Simulation summary

| Crystal | Space group | Method | net magnetic moment μ [μB per atom] |
|---|---|---|---|
| FeCo2Pt | P-6m2 | DFT-PBEsol | 1.5 |